1. Hf2CN(10-10) surface in P-3m1, 8.2 Å film: DFT-LDA WF 3.6 eV
2. TiSi in Cmmm, (010) surface, 16.4 Å film: DFT-LDA WF 3.8 eV
3. copper tin arsenide (CuSnAs2) in I-42d, (110) surface plane, 8.2 Å film: rev-vdW-DF2 WF 4.9 eV
4. titanium rhenium silicide (TiReSi) in P-62m, (10-10) surface plane, 13.8 Å film: GGA-PBE WF 4.5 eV